Calculated properties

Calculations on the recoil ejection of HfF from the surface of reconstructed bare m-HfO2 (001), with O swapped for 2 F at 0.9 nm⁻² (outward kick normal to the surface on all of HfF including shared ligands, 5 Hf-O and 1 F-Hf bonds to the surface, Hf 1.20 Å below the highest atom, A = 1.06 nm², T = 0 K) with r2SCAN molecular dynamics (remark: not checked against measurements) yield an estimated outward kinetic energy of the ejected HfFO2 after a recoil of 18.98 eV of 0.52 eV and an estimated outward kinetic energy of the ejected HfFO2 after a recoil of 31.64 eV of 13.44 eV.